* Ta<sub>2</sub>Mg<sub>2</sub>SrO<sub>8</sub> (R3m, #160): PBE0 theoretical E<sub>g</sub> 5.7 eV
* LuY<sub>4</sub>P<sub>5</sub> (I4/m, #87): hybrid DFT (HSE06) theoretical E<sub>g</sub> 0.0 eV
* Ag<sub>2</sub>W<sub>2</sub>NbAl<sub>3</sub> (Pmm2, #25), at 3 GPa: HSE12 theoretical E<sub>g</sub> 0.0 eV
* PtNi<sub>3</sub>Ca<sub>8</sub> (Pm, #6), -0.8% uniaxial strain along [001]: hybrid DFT (HSE06) theoretical E<sub>g</sub> 0.0 eV
* Pb2SnSiAs4 (I-4), on the lattice of Pb2SnSiP4: sX-LDA theoretical E<sub>g</sub> 0.2 eV
* cadmium silicon diarsenide (Ama2, #40): DFT (PBEsol) theoretical E<sub>g</sub> 0.0 eV; vs observed: CdSiAs2 (I-42d): band gap 1.52 eV
* GaAg<sub>2</sub>ZnLa<sub>4</sub> (R-3m, #166), R-3m order with 50% unlike pairs: BEEF-vdW theoretical E<sub>g</sub> 0.0 eV
* Ni<sub>4</sub>Sr<sub>2</sub>Si<sub>3</sub> (I-4m2, #119): DFT (r2SCAN) theoretical E<sub>g</sub> 0.0 eV
* carbon (R-3m, #166), +3.6% shear strain between [1-100] and [11-20]: GFN1-xTB (tight binding) theoretical E<sub>g</sub> 0.0 eV; vs observed: unstrained C (diamond): band gap 5.47 eV (near room temperature)
* PdFeSb (P4/nmm, #129), spins 90° spiral: hybrid DFT (HSE06) theoretical E<sub>g</sub> 0.0 eV
* PbCu<sub>3</sub>Pd<sub>4</sub> (I4/mmm, #139): DFT (LDA) theoretical E<sub>g</sub> 0.0 eV
* Sn<sub>2</sub>Mn<sub>2</sub>Lu (I4/mmm, #139), -3% biaxial strain in the (100) plane: hybrid DFT (HSE06) (remark: not the ground state) theoretical E<sub>g</sub> 0.0 eV
* HfAg<sub>2</sub>MgSe<sub>4</sub> (I-4, #82): AM05 theoretical E<sub>g</sub> 1.8 eV
* C<sub>10</sub>H<sub>10</sub>Br<sub>4</sub>N<sub>2</sub>Pt (C2/m, #12), +4.5% shear strain between [001] and [010]: RS-DDH+SOC theoretical E<sub>g</sub> 2.4 eV
* C<sub>6</sub>H<sub>2</sub>F<sub>4</sub>O<sub>2</sub> (P2<sub>1</sub>/c, #14), at 3 GPa: HSE06+D3 theoretical E<sub>g</sub> 4.3 eV
* Nb<sub>7</sub>Ta<sub>3</sub> (C2/m, #12), +1% biaxial strain in the (010) plane, other dimensions held: hybrid DFT (HSE06) theoretical E<sub>g</sub> 0.0 eV
* SiSSe (P222<sub>1</sub>, #17): DFT (LDA) theoretical E<sub>g</sub> 1.0 eV
* alpha-cadmium indium selenide, on the lattice of MgIn2Se4: B3LYP theoretical E<sub>g</sub> 1.9 eV; vs observed: unstrained CdIn2Se4 (α, P-42m): band gap 1.55 eV (indirect, photoconductivity)
* Ga<sub>4</sub>BAs<sub>4</sub>Sb (R3m, #160), on the lattice of Ga4BP4Sb: vdW-DF2 theoretical E<sub>g</sub> 0.0 eV
* niobium(IV) oxide (C2/m, #12): hybrid DFT (HSE06) (remark: doubtful) theoretical E<sub>g</sub> 0.5 eV; vs observed: NbO2 (I41/a): band gap 0.88 eV
* gupeiite (triiron silicide), +1.2% uniaxial strain along [001]: hybrid DFT (HSE06) theoretical E<sub>g</sub> 0.0 eV; vs observed: unstrained Fe3Si (Fm-3m): band gap 0 eV (metallic, no gap)
* Cd3S2Te (Cm), Cm order: TASK theoretical E<sub>g</sub> 1.9 eV
* TiSeO<sub>5</sub> (C2/c, #15), on the lattice of MnSeO5: OFR2 theoretical E<sub>g</sub> 2.3 eV
* Sn<sub>2</sub>Cd<sub>3</sub>Se<sub>2</sub>Te<sub>3</sub> (C2/m, #12), -1.5% biaxial strain in the (001) plane: DFT (PBEsol) theoretical E<sub>g</sub> 0.0 eV